Simulation summary

crystal; space group; system; functional; remark; result
RhAl; Pm-3m; randomly placed Rh vacancies, 11.8 per 100 lattice sites, or 24% of the Rh sites; DFT (PBEsol); -; "RMS atomic displacement from lattice sites 0.08 Å; largest principal strain against the perfect crystal at equal volume (in any cell, uncertain by up to 2 points) 0.4 %"
Ru atom occupying an Ta site in amorphous Ta40W35Si25; -; average over sites; r2SCAN meta-GGA; a learned potential made the glass; "Bader charge of Ru -0.77 e; atoms-in-molecules (AIM) volume of Ru 17.1 Å^3; magnetic moment on Ru 0.0 μB; d_min(Ru–X), X = any neighbouring atom 2.44 Å"
a-In-Ga-Zn-O (In:Ga:Zn = 1:3:6) containing an O_i defect; -; at a site where it rests at charge 0 as a peroxide ion, with O bonded to Ga at 1.95 Å, Zn at 2.00 Å, Zn at 2.23 Å, and O bonded to In at 2.31 Å, In at 2.36 Å; HSE06 (relaxed in HSE06); "a learned potential made the glass; not checked against measurements, and a related check on crystals missed; one site in one model; includes a lasting rearrangement of the glass"; effective U parameter (correlation energy) -0.77 eV
isolated Mg⁰–Ni⁰ atom pair; -; most stable electronic state found within the spin-unrestricted approach; scalar-relativistic r2SCAN; -; "⟨S²⟩(R = 1 Å) 0.70; ⟨S²⟩(R = 1.1 Å) 0.54; ⟨S²⟩(R = 1.2 Å) 0.36; ⟨S²⟩(R = 1.3 Å) 0.15; ⟨S²⟩(R = 1.4 Å) 0.00; ⟨S²⟩(R = 1.5 Å) 0.00"
Cu2O-capped fcc Cu(100) with a thin, melt-quenched cap; -; 38 atoms/nm² layer, averaged over 2 samples, 102 Å² surface cell; PBEsol + Boltzmann transport; "the same calculation in r2SCAN missed its lab check; a learned potential made the layer"; "surface diffuseness 1 − p (0 = fully specular) 0.758; Δρ·d per surface, thick-film limit 8.70 μΩ cm nm"
hydroxylated monoclinic ZrO2(-111) facet bearing 4.5 bridging OH groups per square nanometer; -; "tricarbonyl(trimethylenemethane)ruthenium adsorbed on a full inhibitor layer of acetic acid (bound by AcOH + OH* → C2H3O2* + H2O; 4.5 per nm²), less one molecule per cell,, surface cell area 1.33 nm²"; transition-state theory on rev-vdW-DF2//r2SCAN+rVV10; "not checked against measurements; with estimated vibrations"; "Arrhenius activation energy of molecular desorption at 250 °C 0.62 eV; log10 of the molecular desorption rate constant in s⁻¹ at 150 °C 10.1; log10 of the molecular desorption rate constant in s⁻¹ at 250 °C 11.5; log10 of the molecular desorption rate constant in s⁻¹ at 350 °C 12.5"
octafluorocyclobutane adsorbed on fluorinated monoclinic HfO2(-111), with 18.3 F per nm²; -; adsorbed without dissociation, 0.76/nm²; r2SCAN+rVV10; the surface is metastable, as it has a lower form; "adsorption-induced deformation energy of the surface 0.04 eV; energy cost of distorting the adsorbate from its free geometry to its adsorbed geometry 0.02 eV; adsorbate-surface interaction energy E_int at the adsorbed geometry -0.56 eV; nonlocal dispersion component of E_ads -0.35 eV"
single Cu adatom at a close-packed step on Cu(100) with 50% W in the edge row, at every other site; -; -; transition-state theory on RPBE with PBEsol's prefactor; "the same calculation in r2SCAN+rVV10 missed its lab check on barriers; the added element's arrangement is assumed; the prefactor is assumed, and may be tenfold off"; "rate constant k(25 °C) per path for descent of the step by the exchange mechanism 1.1e+09 s⁻¹; rate constant k(100 °C) per path for descent of the step by the exchange mechanism 5.7e+09 s⁻¹; rate constant k(250 °C) per path for descent of the step by the exchange mechanism 3.6e+10 s⁻¹; rate constant k(400 °C) per path for descent of the step by the exchange mechanism 1e+11 s⁻¹"
W(110) with 0.9×10¹⁴ cm⁻² Cl adsorbed on the terrace; -; etch step *W + *Cl → WCl(g) (the W is an adatom, and takes Cl from the terrace), 1.13 nm² supercell; r2SCAN+rVV10; "not checked against measurements; a higher saddle may lie on the way"; "reaction barrier 0.61 eV; backward barrier from the adsorbed product state 0.24 eV"
monolayer WSe2 with an adsorbed Mo_6 cluster; -; adsorbed without reacting with the surface; HSE06+D3(BJ)//r2SCAN+rVV10; "the same calculation in r2SCAN+rVV10 missed its lab check; the program warned about an electronic state"; energy of the heaped or upright form less the flat-lying form -1.32 eV
reactant complex of the gas-phase ligand exchange Ni(CH2CHCH2)Cp + AlH(CH3)2 → NiHCp + Al(CH2CHCH2)(CH3)2; -; singlet state; ωB97M-V//ωB97X-D3(BJ); not checked against measurements; enthalpy relative to the separated reactants at 298 K -76.6 kJ/mol
LiRhIn2; Fm-3m; r2SCAN structure; r2SCAN with spin–orbit coupling; -; mean Fermi velocity vF 9.70 ×10⁵ m/s
IGZO; R3m; Ta at an interstitial site; r2SCAN meta-GGA; "the guest may have taken a host atom's site; this charge state isn't settled"; dNN(Ta–O) at q = +5 1.94 Å
alpha-arsenic(III) selenide; -; As-site Hf, occupying 4e with 3 Se neighbours at an average 2.42 Å; r2SCAN+rVV10 with HSE06 band edges; "unreliable, as a larger cell changes the relaxation energy greatly; this method missed its lab check on levels"; "lattice reorganization energy λ (h⁺ capture, initial q = 0) 0.45 eV; average phonon energy for hole capture in charge state 0 12 meV"
Zr adatom on free-standing N-doped monovacancy graphene, with the 3 atoms around the C vacancy replaced by N; -; -; r2SCAN+rVV10; this method missed its lab check; "binding energy at the most stable site, relative to the free atom (positive = bound) 6.22 eV; ETS (through-sheet penetration, free atom = 0) -4.22 eV; energy change on moving one Zr atom from the bulk to its most stable site -0.27 eV; ΔETS for passing through the sheet (ref. bulk Zr) 1.73 eV; energy of the most strongly bound site measured from the adatom state on the pristine sheet -4.36 eV; ΔETS for passing through the sheet (ref. adatom on pristine sheet) -2.36 eV"
t-phase (P42/nmc) Hf0.5Zr0.5O2 with Al and Ga dopants on 3.12% and 3.12% of the cation sites and compensating vacancies on 1.56% of the O sublattice; -; fully relaxed, single Hf15Zr15AlGaO63 SQS; DFT-LDA; not checked against measurements; "shortest cell edge in the pseudocubic setting 5.005 Å; intermediate-length cell edge in the pseudocubic setting 5.007 Å; longest edge of the pseudocubic cell 5.095 Å"
ruthenium monosilicide; Pm-3m; unsupported Ø 0.55 nm nanowire with [110] axial orientation, made, Ru4Si4 per period, 8 atoms in total; PBEsol on rescaled r2SCAN geometries; -; density of states at the Fermi level 0.763 states/(eV atom)
reaction Al(N(CH3)2)I* → AlI* + N(CH3)2* on Al-terminated θ-CuAl2(001); -; -; rev-vdW-DF2; -; "transition-state Al–N bond length for the bond being broken 3.06 Å; absolute value of the transition-state imaginary frequency, frozen slab 78 cm^-1; q_ads(TS), net Bader charge -1.10 e; ZPE correction to Ea,fwd -0.07 eV"
glassy Ga2O3; -; Ga atom (bonded to 4 O at 1.81 to 1.93 Å) (the lower in coupling of 2 such), defect-free, melt-quenched sample 2; HSE06 on r2SCAN geometries; "such values missed their lab check; a learned potential made the glass; the sign means little, as η is near 1"; NQCC C_Q for Ga-71 -20.6 MHz
quartz (silicon dioxide); P3221; complex formed by Si-site C and O-site F, charge +1, atom: C with 3 O at 1.28 to 1.29 Å, part of the defect; r2SCAN ΔSCF; "such values missed their lab check; less sure, as charge may have moved towards the hole"; "C 1s core-level binding energy shift relative to substitutional C on the Si site in charge state 0 1.12 eV; final-state contribution to the C 1s core-level shift relative to C on the Si site in charge state 0 -0.10 eV"
amorphous multicomponent oxide with In, Ga and Zn cations in a mole ratio of 1:2:1; -; "O atom (bonded to 2 Ga and 2 Zn; 3.77 Å from the defect) at interstitial H (charge +1; as a hydroxyl; nearest metals Ga at 2.5 Å, Ga at 2.5 Å, In at 2.6 Å, Ga at 2.9 Å and Ga at 3.3 Å)"; LAK on r2SCAN geometries; "such values missed their lab check; a learned potential made the glass"; ¹⁷O quadrupole coupling constant (C_Q) -2.54 MHz
hydroxylated α-Al2O3(0001) (15.3 nm⁻² bridging OH) with 2.9 nm⁻² adsorbed HCl; -; removal of one surface atom as H2O(g), 1.37 nm² supercell; HSE06//r2SCAN+rVV10; "not checked against measurements; an upper bound"; ΔE_removal at the most favorable site found, with any ligands drawn from the surface 1.06 eV
amorphous In-Ga-Zn oxide (In:Ga:Zn = 1:1:4); -; "O atom (of a hydroxyl; neighbours Zn at 1.99 Å (which has 4 O), Zn at 2.04 Å (5 O), Zn at 2.14 Å (5 O); H at 0.984 Å; 0.98 Å from the defect) at interstitial H (charge +1; as a hydroxyl; nearest metals Zn at 2.3 Å, Zn at 2.4 Å, Zn at 2.4 Å, Zn at 2.6 Å and Zn at 2.7 Å)"; HSE06 ΔSCF on r2SCAN geometries; "a learned potential made the glass; includes a lasting rearrangement of the glass; without the cell's charged background, about 0.2 eV higher per unit of positive charge"; O 1s core-level binding energy shift relative to the O average in the defect-free film 1.24 eV
gaseous AlMe2(SH); -; -; PBE0-D3(BJ); -; "Al-C internuclear separation (center-ligand) 1.949 Å; Al-S internuclear separation (center-ligand) 2.196 Å; q_IAO of the central Al 1.04 e; q_Bader(Al), central atom 2.28 e"
the gas-phase dissociation RuCpH(CO)⁺ → RuH(CO)⁺ + Cp; -; -; ωB97M-V//ωB97X-D3(BJ); not checked against measurements; energy change on dissociation at 0 K 4.39 eV
interstitial H defect in the near-interface region of a HfO2/SiO2/Si0.5Ge0.5(001) stack with the Si0.5Ge0.5 strained to match Si; -; 3.0 Å into the amorphous SiO2 from interface 2, the first interface of SiO2 with HfO2, bonded to 1 O at charge +1, bonded to 1 Si at charge -1; HISS; "one site in one model; one charge is only metastable; a lower state of another sort isn't counted; the same calculation in HSE06 missed its lab check"; +1/-1 trap level above the Si0.5Ge0.5 valence band edge -0.22 eV
Si2N2O; Cmc21; F on O's site next to a vacancy of N, charge +1, spin 1/2, about C1 symmetry, nucleus: Si with 1 O at 1.60 Å and 2 N at 1.70 to 1.73 Å, 3.2 Å from the atom with the most spin; HSE06 hybrid DFT; "this charge is never the stable one; the isotropic part lacks core polarization"; "isotropic ²⁹Si hyperfine parameter A_iso -353 MHz; anisotropic HF interaction constant b for ²⁹Si (defined by A∥ = a + 2b) -28.6 MHz"
tungsten silicide; -; (3 2 -3) surface plane, C11b structure, unreconstructed, vicinal to (110); DFT (PBEsol); not checked against measurements; E_vac − EF 4.42 eV
anion dissociation (SiClI2⁻ → SiClI + I⁻, gas phase); -; -; ωB97M-V//ωB97X-D3(BJ); not checked against measurements; energy change on dissociation at 0 K 1.64 eV
the Σ5 (001) twist grain boundary in rock-salt MgO; -; -; HSE06 hybrid DFT; not checked against measurements; grain boundary energy per unit area 1.768 J/m^2
first transition state in the aqueous oxidation of the Si-Si bond of SiH2(OH)-SiH2SiH3 (a cluster model of silicon) by H2O2; -; "3 further explicit waters, etchant at 1 mol/L, multistep oxidation; at this point: Si-O forms and H transfer"; B3LYP-D4/C-PCM; -; "d(Si–Si) for the bond to the leaving group 2.372 Å; abs(ν_imag) 276 cm^-1; length of the forming Si–O bond 1.989 Å; angle between the forming bond and the leaving-group bond 85 degrees"
4H-carborundum; P63mc; Si-site Y, 4H polytype, charge 0, spin 1/2, on the quasi-cubic site of Si, about Cs symmetry, nucleus: C with 4 Si at 1.86 to 1.89 Å, 2.91 Å from the atom with the most spin, mean of 2 alike; DD-PBE0 on HSE06 geometries; -; "isotropic HFCC for ¹³C 3.13 MHz; ¹³C anisotropic hyperfine parameter b (A∥ = a + 2b) 1.88 MHz; N↑ − N↓ in the atom's Voronoi cell 0.013 electrons"